Calculated properties

Calculations on the (11-20) ordered Sn0.25Si0.75 surface (space group R3m) (10.2 Å film, hydrogen-capped) with MACE-MPA-0 (machine-learned potential) yield an excess energy per unit surface area vs. the bulk and free H2 molecules of 0.058 J/m².
Calculations on the (100) ordered Si0.5Ge0.5 surface (space group C2/m) (12.8 Å film, hydrogen-capped) with DFT (r2SCAN) (remark: doubtful: it includes the strain energy of another functional's geometry) yield an excess energy per unit surface area vs. the bulk and free H2 molecules of 0.227 J/m².
With PET-OMat-S (machine-learned potential), we obtain for the (100) Ge2Si surface (space group C2/m) (5.9 Å film, hydrogen-capped) an excess energy per unit surface area vs. the bulk and free H2 molecules of 0.166 J/m².
Calculations on the (11-20) SnSi2Ge3 surface (space group P3m1) (6.1 Å film, hydrogen-capped) with DFT (r2SCAN) yield an excess energy per unit surface area vs. the bulk and free H2 molecules of 0.208 J/m².